* AgAlSe2 (101) grown on CuInSe2 (101): r2SCAN+rVV10 interfacial work of separation 1.13 J/m^2, shortest distance across the interface 2.40 Å, interfacial dipole 0.101 eV
* CdCl2/Bi2Te2S bilayer: r2SCAN+rVV10 binding energy per unit area 10.5 meV/Å², interlayer distance d 3.60 Å, interfacial dipole -0.0539 eV
* Ag (111)/rock salt-structured NbN (001): r2SCAN+rVV10 interfacial work of separation 1.65 J/m^2, work of adhesion Wad (at most 2γ_metal) 1.65 J/m^2, equilibrium wetting angle θeq 70.8 deg, equilibrium interfacial distance d0 2.66 Å
* K on Ga2AsP(110): DFT-r2SCAN interface energy -0.111 J/m^2
* WC (10-10) grown on PbZrO3 (001): r2SCAN+rVV10 (remark: this method failed a lab check: work of separation) interfacial work of separation 1.52 J/m^2
* TiN (100) grown on KSmS2 (10-14): r2SCAN+rVV10 (remark: this method failed a lab check: work of separation) interfacial work of separation 0.582 J/m^2
* MoxW1−xS2 (x = 0.75)/MoSi2N4 bilayer: r2SCAN+rVV10 with HSE06 band edges conduction band lineup (Mo0.75W0.25S2 measured from MoSi2N4) -0.511 eV
* Mg2NF (001) grown on BaSnO3 (100): r2SCAN+rVV10 interfacial work of separation 3.17 J/m^2, shortest distance across the interface 2.01 Å, interfacial dipole -1.02 eV
* Pt (111) on Na2Se (110), lattice match 3: r2SCAN+rVV10 with HSE06 band edges (remark: this method failed a lab check: a barrier's change between two metals on one substrate) electron injection barrier 0.874 eV, hole injection barrier 2.07 eV
* P4/mmm TiAl(110) on P-3m1 MgBe2N2(10-11): r2SCAN+rVV10 (remark: this method failed a lab check: work of separation) interfacial work of separation 1.41 J/m^2
* Pm-3m TmTl(110) on I4/mmm La2O2Te(103): r2SCAN+rVV10 with HSE06 band edges (remark: this method failed a lab check: a barrier's change between two metals on one substrate; 4f levels left out) electron injection barrier 1.01 eV, hole injection barrier 1.61 eV
* Pm-3m ScPt3(100) on Fd-3m C(100): r2SCAN+rVV10 shortest distance across the interface 2.10 Å